Computed values

r2SCAN gives Zn2Hg2SSe3 (space group R3m) an average volume per atom of 25.2 Å³/atom.